Calculated properties

## Sr₂Mg₄BiSb₃ (Amm2, #38)
r2SCAN results
remark: doubtful: the cell and its end members may not have kept one structure
excess enthalpy over a mechanical mixture of I4/mmm SrMg₂Bi₂ and I4/mmm SrMg₂Sb₂: 0.967 meV atom⁻¹

## TiCoGe (P6̄2m, #189)
PBEsol results
volume: 13 Å3/atom